Hg4Se3S (P-43m, #215) / PET-OMat-S (machine-learned potential) / ΔH_mix relative to HgSe (F-43m) and HgS (F-43m) 3.309 meV/atom